crystal, space group, theory, average nearest-neighbor distance around Ta (CN = 5) [Å], average nearest-neighbor distance around Nb (CN = 5) [Å]
tantalum niobium oxide TaNb3O10, Pm, r²SCAN, 1.928, 1.927